DFT results

crystal	case	theory	remark	E_vac(P+ face) − E_vac(P− face) [eV]
vacuum-separated ZrO2 (001) slab containing 6 cation planes and constructed from the non-centrosymmetric orthorhombic structure (space group Pca2_1)	polar c axis, Cl⁻ adsorption on the positive face and H⁺ adsorption on the negative face, 1 of each per 27 Å² surface cell	HSE06 on r2SCAN+rVV10 geometries	not checked against measurements; sensitive to the arrangement of H	0.33
vacuum-separated Hf0.5Zr0.5O2 (011) slab containing 8 cation planes and constructed from the non-centrosymmetric orthorhombic structure (space group Pca2_1)	[001] polar axis, Hf and Zr on alternating atomic planes, H2O adsorbed on both surfaces at 4 per 37 Å² each	PBEsol on r2SCAN+rVV10 geometries	not checked against measurements; some molecules are loosely bound and turn easily; sensitive to the arrangement of H	-1.68
a free-standing (101) film of 4 cation layers cut from polar orthorhombic (Pca21) HfO2	polar axis c, with 1 × (OH⁻ added on the positive face and H⁺ added on the negative face) per 36 Å² cell	r2SCAN on r2SCAN+rVV10 geometries	not checked against measurements; sensitive to the arrangement of H	-0.13